Computed values

Mg$_2$Pd$_3$Sb [P$\bar{3}$m1, trigonal], (10$\bar{1}$0) surface, 11.7 Å film | vdW-DF3-opt1 | theoretical band gap E$_g$: 0.0 eV
Y$_3$AsSb$_2$ [Fmmm, orthorhombic] | HSE06 hybrid DFT | theoretical band gap E$_g$: 0.0 eV
Bi$_5$SbS$_4$Te$_5$ [Cm, monoclinic], two-dimensional (2D) nanosheet, 1 layer | HISS+SOC | theoretical band gap E$_g$: 0.7 eV
CeTi2O6 [P-31m], (11-20) surface, 7.6 Å film | HSE12 | theoretical band gap E$_g$: 4.1 eV; vs experimental value: bulk CeTi2O6 (C2/m): band gap 2.7 eV
chromium sulfide chloride [P3m1, trigonal], two-dimensional (2D) nanosheet, 2 layers | HISS | theoretical band gap E$_g$: 2.8 eV
ZrTi$_2$Pt$_3$Si$_3$ [P3m1, trigonal], (11$\bar{2}$0) surface, 4.2 Å film | WC | theoretical band gap E$_g$: 0.0 eV
BaMgGa$_3$ [I$\bar{4}$m2, tetragonal], (100) surface, 9.0 Å film | HSE06 hybrid DFT | theoretical band gap E$_g$: 0.0 eV
AgAlSSe [Cc, monoclinic] | DD-PBE0 | theoretical band gap E$_g$: 2.7 eV
Y2ScRh3 [Cmmm], (100) surface, 9.4 Å film | HSE06 hybrid DFT | theoretical band gap E$_g$: 0.0 eV
Sr$_3$CaPt$_2$Pd [R3m, rhombohedral] | r²SCAN+SOC | theoretical band gap E$_g$: 0.0 eV
IrBiO4 [P21/c], (001) surface, 3.7 Å film | HSE06 hybrid DFT | theoretical band gap E$_g$: 1.8 eV
MnNi5, (10-10) film, about 7 Å thick ({11-20} on the underlying hexagonal axes), with Pd for the outermost Ni | DFT (PBEsol) | theoretical band gap E$_g$: 0.0 eV
RuCoPbO$_6$ [P312, trigonal] | PBEsol+DMFT | theoretical band gap E$_g$: 0.0 eV
BaAg2HfSe4 [I222], (100) surface, 10.0 Å film | DFT (PBEsol) | theoretical band gap E$_g$: 0.6 eV
Y$_2$Co$_2$Ga [Cmmm, orthorhombic], (100) surface, 5.6 Å film | HSE06 hybrid DFT | theoretical band gap E$_g$: 0.0 eV
LaRhPdIn$_2$ [P4/nmm, tetragonal], (100) surface, 9.1 Å film | vdW-DF3-opt1 | theoretical band gap E$_g$: 0.0 eV